Simulation summary

reaction Ru(hfac)2(CO)2* → Ru(hfac)2(CO)* + CO* on Ru(0001) precovered with 5.0 H per nm², 1.59 nm² cell, hfac: hexafluoroacetylacetonate; harmonic transition-state theory on optB88-vdW//rev-vdW-DF2 (remark: the same calculation in rev-vdW-DF2 missed its lab check on clean surfaces' barriers; the search may have missed a lower arrangement of the layer; any barrier to entering the layer is left out; may be too fast, as any rise to the separated fragments isn't counted); log10 of the unblocked reaction probability per gas-surface encounter at 300 °C (no blocking by the layer): 0.0
CH3OH* → CH2OH* + H* on Mo(110) precovered with 1.7 C6H6/nm², slab area 1.75 × 10⁻¹⁴ cm² per cell; harmonic transition-state theory on r2SCAN+rVV10//rev-vdW-DF2 (remark: the same calculation in rev-vdW-DF2 missed its lab check on clean surfaces' barriers; any barrier to entering the layer is left out); log10 of the unblocked reaction probability per gas-surface encounter at 300 °C (no blocking by the layer): -1.7